| Compound | Case | Theory | Remark | Activation barrier with respect to the separately adsorbed reactants [eV] |
|---|---|---|---|---|
| the reaction Ir(CH2CHCH2)3* + O* → Ir(CH2CHCH2)2* + CH2CH(CH2)O* on Ir(111) precovered with 5.0 O per nm² | 1.61 nm² cell | optB88-vdW//rev-vdW-DF2 | the same calculation in rev-vdW-DF2 missed its lab check on clean surfaces' barriers; a lower path may have been missed; only an estimate, as no saddle converged | 1.00 |
| CH2C(O)CHCC* + O* → CHC(O)CHCC* + OH* step on the (100) surface of Rh | - | rev-vdW-DF2 | this method missed its lab check; the barrier may be too low, as DFT didn't follow the whole path | 1.42 |